Computed values

When a Ga atom (bonded to 4 O; 3.61 Å from the defect) at an O vacancy (charge +2; the missing O was bonded to 2 In, 1 Ga and 1 Zn; nearest metals In at 2.1 Å, Ga at 2.2 Å, Zn at 2.5 Å, Zn at 3.6 Å and In at 3.6 Å) in amorphous indium gallium zinc oxide with an atomic ratio of In:Ga:Zn = 1:3:2 is calculated with r2SCAN meta-GGA (remark: such values missed their lab check; a learned potential made the glass), the quadrupole interaction constant C_Q of the ⁷¹Ga nucleus is 9.4 MHz and the EFG tensor asymmetry is 0.70.
When a Ga atom (bonded to 4 O; 3.77 Å from the defect) at an O vacancy (charge 0; the missing O was bonded to 1 Ga and 2 Zn; nearest metals Zn at 1.6 Å, Ga at 1.6 Å, Zn at 2.2 Å, Zn at 2.6 Å and Ga at 3.3 Å) in amorphous indium gallium zinc oxide with an atomic ratio of In:Ga:Zn = 1:3:6 is calculated with LAK on r²SCAN geometries (remark: such values missed their lab check; a learned potential made the glass), the quadrupole interaction constant C_Q of the ⁷¹Ga nucleus is -19.6 MHz.
When a Ga atom (bonded to 5 O; to 4 O without the defect; 3.68 Å from the defect) at interstitial H (charge -1; as H on metal; nearest metals Zn at 1.7 Å, In at 1.8 Å, Zn at 2.9 Å, Ga at 3.2 Å and In at 3.4 Å) in a-InGaZnO4 obtained at a quenching rate of 270 K ps⁻¹ is calculated with LAK on r²SCAN geometries (remark: such values missed their lab check; a learned potential made the glass; usually not the lowest form at this charge; includes a lasting rearrangement of the glass), the quadrupole interaction constant C_Q of the ⁷¹Ga nucleus is 16.2 MHz.
When a Ga atom (with a share of the trapped electrons; neighbours O at 1.86, 1.92 and 1.94 Å; nearest metal In at 2.70 Å; 3.41 Å from the defect) at interstitial H (charge -1; as a hydroxyl; nearest metals Zn at 2.5 Å, Ga at 2.6 Å, In at 2.8 Å, In at 2.9 Å and In at 3.0 Å) in amorphous indium gallium zinc oxide with an atomic ratio of In:Ga:Zn = 2:3:1 is calculated with r2SCAN meta-GGA (remark: such values missed their lab check; a learned potential made the glass; metals trap two of the electrons, and in HSE06 such forms are almost never as stable as charge +1; includes a lasting rearrangement of the glass), the quadrupole interaction constant C_Q of the ⁷¹Ga nucleus is -17.6 MHz and the EFG tensor asymmetry is 0.17.